First-principles data

When Zn3CoTe4O12 (P-1) is calculated with PBEsol, the formation energy from the elements is -1.1 eV/atom. We ran AM05 on Sc2AgAuAl2 (P3) (remark: doubtful: it includes the strain energy of another functional's geometry) and found that its formation energy from the elements is -0.6 eV/atom. We ran SOGGA11 on Ba6Ni5O15 (R32) (remark: doubtful: it includes the strain energy of another functional's geometry) and found that its formation energy from the elements is -1.3 eV/atom. We ran r2SCAN on Mg4Rh8Al3Si (Pm-3m) and found that its formation energy from the elements is -0.9 eV/atom. We ran HSE06 on Sr4Se3Te (I4/mmm) and found that its formation energy from the elements is -2.2 eV/atom. We ran SG4 on Al3TeSe3 (Pm) (remark: doubtful: it includes the strain energy of another functional's geometry) and found that its formation energy from the elements is -0.6 eV/atom. We ran AM05 on Rh3In2S2 (R-3m) and found that its formation energy from the elements is -0.5 eV/atom. When MgSnSi2O6 (R3) is calculated with rev-vdW-DF2, the formation energy from the elements is -2.5 eV/atom. We ran vdW-DF3-opt1 on MoRu2Al (P4/mmm) (remark: doubtful: it includes the strain energy of another functional's geometry) and found that its formation energy from the elements is -0.3 eV/atom. We ran r2SCAN+SOC on TiPt2 (Immm) (remark: doubtful: it includes the strain energy of another functional's geometry) and found that its formation energy from the elements is -0.9 eV/atom. We ran PBEsol on RuSb (Pnma) and found that its formation energy from the elements is -0.1 eV/atom. When La4PSe3 (I4/mmm) is calculated with r2SCAN, the formation energy from the elements is -2.2 eV/atom. We ran optB86b-vdW on CuIrS2 (R-3m) (remark: doubtful: it includes the strain energy of another functional's geometry) and found that its formation energy from the elements is -0.4 eV/atom. We ran SevenNet-l3i5 (machine-learned potential) on Zr2PdGe2 (P4/mbm) and found that its formation energy from the elements is -0.8 eV/atom. We ran HSE06 on Cu2CrS4 (P-42m) (remark: doubtful: it includes the strain energy of another functional's geometry) and found that its formation energy from the elements is -0.2 eV/atom. We ran r2SCAN+D3(BJ) on Al5PAsSb3 (Imm2) (remark: doubtful: it includes the strain energy of another functional's geometry) and found that its formation energy from the elements is -0.4 eV/atom. We ran rVV10 on Cd2AgInS4 (Cm) (remark: doubtful: it includes the strain energy of another functional's geometry) and found that its formation energy from the elements is -0.6 eV/atom. When Li2AcBS4 (I-42m) is calculated with PBEsol, the formation energy from the elements is -1.4 eV/atom. We ran LDA on MgGa2Se2Te2 (C2) and found that its formation energy from the elements is -0.6 eV/atom. When CuAu5Ag2In6Sn2 (Fmm2) is calculated with r2SCAN, the formation energy from the elements is -0.1 eV/atom. We ran HSE06 on Zr3InC (C2/m) (remark: doubtful: it includes the strain energy of another functional's geometry) and found that its formation energy from the elements is -0.6 eV/atom. When Co3NiSe8 (C2/m) is calculated with LDA (remark: doubtful: it includes the strain energy of another functional's geometry), the formation energy from the elements is -0.3 eV/atom. When a nanosheet of 1T-CoSe2 (layer count 1) is calculated with LDA, the formation energy from the elements is -0.3 eV/atom. When Zn2ZrGe2 (Cmcm) is calculated with MS-B86bl (remark: doubtful: it includes the strain energy of another functional's geometry), the formation energy from the elements is -0.4 eV/atom. When SrMg6La5 (Immm) is calculated with r2SCAN, the formation energy from the elements is -0.1 eV/atom. When Ti3TaSn2 (P-3m1) is calculated with HSE06 (remark: doubtful: it includes the strain energy of another functional's geometry), the formation energy from the elements is -0.3 eV/atom. We ran PBEsol on In8Al4P6Sb5As (Cm) and found that its formation energy from the elements is -0.2 eV/atom. When HfTa4C5 (I4/mmm) is calculated with r2SCAN, the formation energy from the elements is -0.8 eV/atom. When a sheet of Mg2MnCl6 (C2/m) (1 layer) is calculated with vdW-DF-C09 (remark: doubtful: it includes the strain energy of another functional's geometry), the formation energy from the elements is -1.8 eV/atom. When MnCo5 (P4/mmm) is calculated with PBEsol (remark: doubtful), the formation energy from the elements is 0.0 eV/atom. We ran r2SCAN+D3(BJ)-ATM on ZrCuGa (P-6m2) (remark: doubtful: it includes the strain energy of another functional's geometry) and found that its formation energy from the elements is -0.5 eV/atom. We ran PET-OMat-S (machine-learned potential) on Nb2CrFeRu2 (C2/m) and found that its formation energy from the elements is -0.1 eV/atom.